Simulation summary

Within r²SCAN+rVV10, HfGeTe₄ [Cmc2₁, No. 36] is found to have a mean phonon frequency ⟨ω⟩ for Hf atoms of 116 1/cm, a mean phonon frequency ⟨ω⟩ for Ge atoms of 162 1/cm and a mean phonon frequency ⟨ω⟩ for Te atoms of 107 1/cm. Within r²SCAN, CuPdTeO₆ [C2/c, No. 15] is found to have a mean phonon frequency ⟨ω⟩ for Cu atoms of 170 1/cm, a mean phonon frequency ⟨ω⟩ for Pd atoms of 273 1/cm, a mean phonon frequency ⟨ω⟩ for Te atoms of 243 1/cm and a mean phonon frequency ⟨ω⟩ for O atoms of 476 1/cm. zinc monoarsenide [P1̄, No. 2] was studied in r²SCAN, where its mean phonon frequency ⟨ω⟩ for Zn atoms equals 133 1/cm and its mean phonon frequency ⟨ω⟩ for As atoms equals 164 1/cm. Within r²SCAN, MnCr₂Se₃S [Cm, No. 8] is found to have a mean phonon frequency ⟨ω⟩ for Mn atoms of 138 1/cm, a mean phonon frequency ⟨ω⟩ for Cr atoms of 222 1/cm, a mean phonon frequency ⟨ω⟩ for Se atoms of 153 1/cm and a mean phonon frequency ⟨ω⟩ for S atoms of 258 1/cm. Sr₂CoTaO₆ [Fm3̄m, No. 225] was studied in r²SCAN+U, where its mean phonon frequency ⟨ω⟩ for Sr atoms equals 135 1/cm, its mean phonon frequency ⟨ω⟩ for Co atoms equals 338 1/cm, its mean phonon frequency ⟨ω⟩ for Ta atoms equals 192 1/cm and its mean phonon frequency ⟨ω⟩ for O atoms equals 440 1/cm. Within r²SCAN+rVV10, Cu₂MoSe₄ [I4̄2m, No. 121] is found to have a mean phonon frequency ⟨ω⟩ for Cu atoms of 152 1/cm, a mean phonon frequency ⟨ω⟩ for Mo atoms of 241 1/cm and a mean phonon frequency ⟨ω⟩ for Se atoms of 158 1/cm. Mg₃Ga₂Se₆ [R3, No. 146] was studied in r²SCAN+rVV10, where its mean phonon frequency ⟨ω⟩ for Mg atoms equals 256 1/cm, its mean phonon frequency ⟨ω⟩ for Ga atoms equals 172 1/cm and its mean phonon frequency ⟨ω⟩ for Se atoms equals 141 1/cm. Within r²SCAN+U, Sr₂MnO₃F [P4/nmm, No. 129] is found to have a mean phonon frequency ⟨ω⟩ for Sr atoms of 142 1/cm, a mean phonon frequency ⟨ω⟩ for Mn atoms of 298 1/cm, a mean phonon frequency ⟨ω⟩ for O atoms of 384 1/cm and a mean phonon frequency ⟨ω⟩ for F atoms of 183 1/cm. Within r²SCAN, enargite-type copper thiophosphate is found to have a mean phonon frequency ⟨ω⟩ for Cu atoms of 121 1/cm, a mean phonon frequency ⟨ω⟩ for P atoms of 365 1/cm and a mean phonon frequency ⟨ω⟩ for S atoms of 279 1/cm. MgIn₂(BO₃)₂ [P1̄, No. 2] was studied in r²SCAN, where its mean phonon frequency ⟨ω⟩ for Mg atoms equals 288 1/cm, its mean phonon frequency ⟨ω⟩ for In atoms equals 146 1/cm, its mean phonon frequency ⟨ω⟩ for B atoms equals 880 1/cm and its mean phonon frequency ⟨ω⟩ for O atoms equals 483 1/cm. Within r²SCAN+U, ErCrO₄ [I4₁22, No. 98] is found to have a mean phonon frequency ⟨ω⟩ for Er atoms of 130 1/cm, a mean phonon frequency ⟨ω⟩ for Cr atoms of 405 1/cm and a mean phonon frequency ⟨ω⟩ for O atoms of 427 1/cm. HfV2O6 [C2/m] was studied in r²SCAN+U, where its mean phonon frequency ⟨ω⟩ for Hf atoms equals 135 1/cm, its mean phonon frequency ⟨ω⟩ for V atoms equals 379 1/cm and its mean phonon frequency ⟨ω⟩ for O atoms equals 441 1/cm. Within r²SCAN, Tm₂Cu(SO₄)₂(TeO₃)₂ [P1̄, No. 2] is found to have a mean phonon frequency ⟨ω⟩ for Tm atoms of 127 1/cm, a mean phonon frequency ⟨ω⟩ for Cu atoms of 207 1/cm, a mean phonon frequency ⟨ω⟩ for Te atoms of 188 1/cm, a mean phonon frequency ⟨ω⟩ for S atoms of 687 1/cm and a mean phonon frequency ⟨ω⟩ for O atoms of 482 1/cm. AgZnCr₄S₈ [F4̄3m, No. 216] was studied in r²SCAN, where its mean phonon frequency ⟨ω⟩ for Ag atoms equals 104 1/cm, its mean phonon frequency ⟨ω⟩ for Zn atoms equals 142 1/cm, its mean phonon frequency ⟨ω⟩ for Cr atoms equals 214 1/cm and its mean phonon frequency ⟨ω⟩ for S atoms equals 265 1/cm. Li₂HgGeSe₄ [I4̄2m, No. 121] was studied in r²SCAN+rVV10, where its mean phonon frequency ⟨ω⟩ for Li atoms equals 348 1/cm, its mean phonon frequency ⟨ω⟩ for Hg atoms equals 57 1/cm, its mean phonon frequency ⟨ω⟩ for Ge atoms equals 202 1/cm and its mean phonon frequency ⟨ω⟩ for Se atoms equals 138 1/cm. Ca2GeS4 [Pnma] was studied in r²SCAN+rVV10, where its mean phonon frequency ⟨ω⟩ for Ca atoms equals 179 1/cm, its mean phonon frequency ⟨ω⟩ for Ge atoms equals 212 1/cm and its mean phonon frequency ⟨ω⟩ for S atoms equals 235 1/cm. silicon diselenide [P2₁/c, No. 14] was studied in r²SCAN+rVV10, where its mean phonon frequency ⟨ω⟩ for Si atoms equals 368 1/cm and its mean phonon frequency ⟨ω⟩ for Se atoms equals 143 1/cm. Within r²SCAN+U, Rb₂NaVF₆ [R3̄m, No. 166] is found to have a mean phonon frequency ⟨ω⟩ for Rb atoms of 87 1/cm, a mean phonon frequency ⟨ω⟩ for Na atoms of 215 1/cm, a mean phonon frequency ⟨ω⟩ for V atoms of 329 1/cm and a mean phonon frequency ⟨ω⟩ for F atoms of 255 1/cm. Within r²SCAN, AgCuScF₆ [C2/c, No. 15] is found to have a mean phonon frequency ⟨ω⟩ for Ag atoms of 81 1/cm, a mean phonon frequency ⟨ω⟩ for Cu atoms of 201 1/cm, a mean phonon frequency ⟨ω⟩ for Sc atoms of 293 1/cm and a mean phonon frequency ⟨ω⟩ for F atoms of 271 1/cm. AgMgGaF6 [P-31c] was studied in r²SCAN, where its mean phonon frequency ⟨ω⟩ for Ag atoms equals 81 1/cm, its mean phonon frequency ⟨ω⟩ for Mg atoms equals 344 1/cm, its mean phonon frequency ⟨ω⟩ for Ga atoms equals 255 1/cm and its mean phonon frequency ⟨ω⟩ for F atoms equals 308 1/cm. Within r²SCAN, lanthanum yttrium sulfide [P2₁/m, No. 11] is found to have a mean phonon frequency ⟨ω⟩ for La atoms of 110 1/cm, a mean phonon frequency ⟨ω⟩ for Y atoms of 146 1/cm and a mean phonon frequency ⟨ω⟩ for S atoms of 220 1/cm. lithium metaborate dihydrate [Pbca, No. 61] was studied in r²SCAN, where its mean phonon frequency ⟨ω⟩ for Li atoms equals 423 1/cm, its mean phonon frequency ⟨ω⟩ for H atoms equals 1738 1/cm, its mean phonon frequency ⟨ω⟩ for B atoms equals 854 1/cm and its mean phonon frequency ⟨ω⟩ for O atoms equals 489 1/cm. Within r²SCAN, MgGa₄O₇ [C2/c, No. 15] is found to have a mean phonon frequency ⟨ω⟩ for Mg atoms of 324 1/cm, a mean phonon frequency ⟨ω⟩ for Ga atoms of 251 1/cm and a mean phonon frequency ⟨ω⟩ for O atoms of 481 1/cm. Within r²SCAN, Ca₂ZnBiN [P4/mmm, No. 123] is found to have a mean phonon frequency ⟨ω⟩ for Ca atoms of 188 1/cm, a mean phonon frequency ⟨ω⟩ for Zn atoms of 121 1/cm, a mean phonon frequency ⟨ω⟩ for Bi atoms of 78 1/cm and a mean phonon frequency ⟨ω⟩ for N atoms of 344 1/cm.